Task: estimate the rev-vdW-DF2 result for the band of the symmetric Hf-Cl stretch of Cl bonded to Hf (one mode per cell) at the reacting site after the step Zn-O-H* + HfCl4 → Zn-O-HfCl3* + HCl (earlier: ZnMe2 binds at O-H and loses Me as CH4, then H2O replaces the grafted group's Me with OH, releasing CH4) on Q³ α-cristobalite SiO2(101) surface (4.9 SiOH nm⁻²) (supercell cross-section 1.6 nm²) (remark: the product may have lower forms).
Answer: ⟨d⟩ of the stretching bonds 2.345 Å

Q: What does PBEsol give for the band of the C-C stretch of C bonded to three C and Ru (mixed with the antisymmetric deformation of CH3 bonded to C; one mode per cell) at the reacting site after the step Ru(dmbd)(CO)3 → Ru(dmbd)(CO)2* + CO (dmbd = 2,3-dimethylbutadiene) on β-Si3N4(0001) with 6.0 NH2 and 6.0 NH per nm² (1.5 nm² cell) (remark: the product may have lower forms)?
A: The ⟨d⟩ of the stretching bonds is 1.423 Å.

Task: estimate the rev-vdW-DF2 result for the band of the symmetric Ru-C stretch of CH bonded to two C and Ru (mixed with the motion of the slab's own bonds; one mode per cell) at the reacting site after the step Si-H* + Ru(EtCp)(dmpd) → Si-Ru(EtCp)* + Hdmpd (dmpd = 2,4-dimethylpentadienyl) on Si(100)-(2×1), with one H on each dimer atom (1.2 nm² cell) (remark: the product may have lower forms).
Answer: ⟨d⟩ of the stretching bonds 2.145 Å